Computed values

When HgCdTe2 (P3m1) (on the lattice of PbCdTe2) is calculated with hybrid DFT (HSE06), the computed direct band gap is 0.411 eV.

When Ge2C3 (C2/m) is calculated with hybrid DFT (HSE06) (remark: doubtful: two programs disagree under PBEsol), the computed direct band gap is 1.529 eV.